PBE gives the (11-20) surface of Ag2CuAl in P3m1 (7.1 Å film) (remark: doubtful) a density of states within about 0.2 eV of the Fermi level of 0.267 states/eV per atom.
PBEsol gives the (010) surface of FeNiB2 in P21/m (4.5 Å film) (remark: doubtful) a density of states within about 0.2 eV of the Fermi level of 0.677 states/eV per atom.
PBE gives a slab cut parallel to the (100) plane of Fe4Co (around 11 Å thick, {211} surface in the parent cubic setting, substitutional Mn on the outermost Fe sites) a density of states within about 0.2 eV of the Fermi level of 0.979 states/eV per atom, a spin polarisation near the Fermi level of 8.66 % and a largest spin moment on one atom of 3.292 μB.
PBEsol predicts that Co2PtNi2 in R3m has a density of states within about 0.2 eV of the Fermi level of 1.223 states/eV per atom, a spin polarisation near the Fermi level of -72.02 % and a largest spin moment on one atom of 1.775 μB.
PBE gives a slab cut parallel to the (110) plane of Co (ca. 8 Å thick, outermost cobalt exchanged for iridium) a density of states within about 0.2 eV of the Fermi level of 1.400 states/eV per atom, a spin polarisation near the Fermi level of -34.72 % and a largest spin moment on one atom of 1.787 μB.
rev-vdW-DF2 predicts that a nanosheet of trigonal FeGa2S4 (2L) has a density of states within about 0.2 eV of the Fermi level of 0.609 states/eV per atom, a spin polarisation near the Fermi level of -47.71 % and a largest spin moment on one atom of 3.228 μB.
PBE gives the (11-20) surface of AgAl in P-6m2 (10.2 Å film) a density of states within about 0.2 eV of the Fermi level of 0.283 states/eV per atom.
PBEsol gives the (100) surface of CeFeCoP2 in I-4m2 (3.7 Å film) (remark: doubtful) a density of states within about 0.2 eV of the Fermi level of 1.219 states/eV per atom.